Simulation summary

LAK on r²SCAN geometries gives an O atom (bonded to 2 Ga and 1 Zn; 3.68 Å from the defect) at interstitial H (charge +1; as a hydroxyl; nearest metals Ga at 2.4 Å, Ga at 2.4 Å, Ga at 2.4 Å, Ga at 2.5 Å and Ga at 2.9 Å) in amorphous Ga-Zn mixed oxide with a molar Ga-to-Zn ratio of 5:1 (remark: such values missed their lab check; a learned potential made the glass) a C_Q (e²qQ/h) of ¹⁷O of 5.17 MHz.
HSE06 on r²SCAN geometries predicts that an O atom (bonded to 2 In and 1 Ga; 3.00 Å from the defect) at an O vacancy with one H 3.0 Å away (charge +1; as H on metal; the missing O was bonded to 2 In and 2 Ga; the metals nearest to the vacant site are In at 2.2 Å, Ga at 2.4 Å, Ga at 2.4 Å, In at 2.8 Å and Ga at 3.4 Å) in amorphous In-Ga mixed oxide with a molar In-to-Ga ratio of 1:1 (remark: such values missed their lab check; a learned potential made the glass) has a C_Q (e²qQ/h) of ¹⁷O of 6.25 MHz.
HSE06//r²SCAN+rVV10 gives HF-dosed β-Si3N4(10-10) with 4.5 nm⁻² NH2 and 4.5 nm⁻² NH, at HF coverage 0.8 nm⁻² (periodic surface cell, 1.32 nm² in area) a vacuum level shift relative to the unmodified surface, referenced to the electrostatic potential deep in the slab of -0.11 eV.
HSE06-D3(BJ)//r²SCAN+rVV10 predicts that the reaction H2O(g) → OH* + H* (dissociative adsorption; OH goes to the In atom and H to the Sb atom) at two bonded surface atoms (bare In and bare Sb) on clean InSb(110) surface (slab model with a 1.80 nm² lateral cell) (remark: r2SCAN+rVV10 missed its lab check on barriers) has a barrier height referenced to the adsorbed state of 1.77 eV, a TS energy vs. separated reactants of 1.07 eV and a backward reaction barrier of 0.56 eV.
DFT (PBEsol) gives NaCl-type Al0.75Sc0.25N with 2.08% Ca and 2.08% Si substitution on the cation sublattice (0 GPa, Al34Sc12SiCaN48 quasirandom supercell, single configuration) (remark: not checked against measurements) a unit-cell parameter a of 4.186 angstrom.
RPBE + transition-state theory with a kT/h prefactor gives near-interfacial oxygen vacancy in the HfSiO4/Si(001) system (0.4 Å into the amorphous HfSiO4 from interface 1, the upper (001) face of Si against HfSiO4, total charge 0, reaction: the O vacancy + H2 → 2 H on its cations) (remark: one path at one site in one model; not checked against measurements) a log10 of the ZPE-corrected forward rate constant in s⁻¹ at 125 °C of 2.7, a log10 of the ZPE-corrected forward rate constant in s⁻¹ at 400 °C of 7.1, a log10 of the backward rate constant in s⁻¹, including ZPE correction, at 125 °C of 2.2 and a log10 of the backward rate constant in s⁻¹, including ZPE correction, at 400 °C of 6.8.
DD-PBE0 on HSE06 geometries predicts that interstitial Ru in α-Al2O3 [R-3c] (charge -1, spin 1/2, about C1 symmetry, nucleus: O with 3 Al at 1.86 to 2.01 Å and 1 Ru at 2.01 Å, 2.01 Å from the atom with the most spin) (remark: this charge is never the stable one; the sign means little, as η is near 1) has a ¹⁷O C_Q of -3.65 MHz.
r2SCAN meta-GGA predicts that the Be_Al-V_Al complex in wurtzite aluminum nitride (ground-state structure at each charge state q) (remark: the spin is unsure; the pair may not be bound; not checked against measurements) has a minimum eigenvalue of the elastic dipole tensor P(q = -2), electron chemical potential at the VBM (positive for a defect that expands the host) of -11.4 eV, an intermediate principal value of the force dipole tensor (elastic dipole, positive for dilation of the crystal) in the -2 charge state, E_F at the valence band top of 6.8 eV and a P_1 in the -2 charge state for E_F = E_v (elastic dipole principal values ordered P_1 ≥ P_2 ≥ P_3, positive for dilatation of the crystal) of 9.3 eV.